Calculated properties

Calculations on the reaction [C2H2O2]H* + RuO4 → [C2H2O2]ORuO2(OH)* at a full inhibitor layer of acetic acid (bound by AcOH + OH* → C2H3O2* + H2O; 0.7 per nm²) on methylated amorphous SiO2 (a model of SiOCH), with 2.8 Si-CH3 and 1.4 OH per nm² (1.45 nm² cell, gas at 10 Pa) with transition-state theory on HSE06-D3(BJ)//r²SCAN+rVV10 (remark: not checked against measurements; its electronic state is in doubt; one patch of a glass that a learned potential made; the slab may have a lower form; with estimated vibrations) yield a log10 of the forward rate constant from the adsorbed state (s⁻¹) at 250 °C of -1.2.

With transition-state theory on rev-vdW-DF2//r²SCAN+rVV10, we obtain for the reaction Hf(OtBu)4 → Hf(OtBu)3* + OtBu* (Hf(OtBu)4 = tetrakis(tert-butoxo)hafnium) at a full inhibitor layer of acetic acid (bound by AcOH → C2H3O2* + ½ H2; 7.6 per nm²), less one molecule per cell, on clean Ru(0001) (1.57 nm² supercell, gas pressure 10 Pa) (remark: not checked against measurements; from a constrained structure, not a true saddle; with estimated vibrations) a log10 of the forward rate constant from the adsorbed state (s⁻¹) at 250 °C of -25.2.

Calculations on the reaction SiPh(OMe)3 → SiPh(OMe)2* + OMe* (SiPh(OMe)3 = trimethoxy(phenyl)silane) on a-Al2O3 slab with 7.2 surface OH per nm² (2.22 nm² supercell, gas pressure 10 Pa) with transition-state theory on ωB97M-V//r²SCAN+rVV10 (remark: r2SCAN+rVV10 missed its lab check on sticking probabilities; one patch of a glass that a learned potential made; the slab has a lower form; with estimated vibrations) yield a log10 of the forward rate constant from the adsorbed state (s⁻¹) at 250 °C of 1.2.

With transition-state theory on optB88-vdW//r²SCAN+rVV10, we obtain for the reaction Hf(NEtMe)4 → Hf(NEtMe)3* + NEtMe* (Hf(NEtMe)4 = tetrakis(ethylmethylamido)hafnium) at a full inhibitor layer of pyridine (bound by pyridine → C5H4N* + ½ H2; 4.7 per nm²) on bare W(110) (1.48 nm² cell, gas at 10 Pa) (remark: not checked against measurements; from a constrained structure, not a true saddle; the inhibitors move aside, over an unknown barrier; with estimated vibrations) a log10 of the forward rate constant from the adsorbed state (s⁻¹) at 250 °C of -44.3.

Calculations on the reaction N-H* + Hf(NMe2)4 → N-Hf(NMe2)3* + HNMe2 (Hf(NMe2)4 = tetrakis(dimethylamido)hafnium) at a full inhibitor layer of bis(dimethylamino)dimethylsilane (bound by SiMe2(NMe2)2 + H* → SiC4H12N* + C2H7N; 2.0 per nm²) on beta-Si3N4 (0001) with 6.0 OH and 6.0 NH groups per nm² (1.50 nm² supercell, gas pressure 10 Pa) with transition-state theory on optB88-vdW//r²SCAN+rVV10 (remark: not checked against measurements; a surface atom is drawn up, over an unknown barrier; from a constrained structure, not a true saddle; other bonds change too; the slab has a lower form; with estimated vibrations) yield a log10 of the forward rate constant from the adsorbed state (s⁻¹) at 250 °C of -35.9.

With transition-state theory on optB88-vdW//r²SCAN+rVV10, we obtain for the reaction RuCp2 → Ru(C5H5)* + C5H5* (RuCp2 = bis(cyclopentadienyl)ruthenium) on a-HfO2 slab with 6.7 surface OH per nm² (1.19 nm² supercell, gas pressure 10 Pa) (remark: r2SCAN+rVV10 missed its lab check on sticking probabilities; a higher saddle may lie on the way; a lower path may exist; crowded by its periodic images; one patch of a glass that a learned potential made; the saddle covers only part of the step; the saddle may be that of another motion; with estimated vibrations) a log10 of the forward rate constant from the adsorbed state (s⁻¹) at 250 °C of -13.4.